Calculated properties

With r2SCAN+rVV10, we obtain for cubic BaNbO3 a shear modulus G of 102 GPa and a Young's modulus of elasticity of 259 GPa.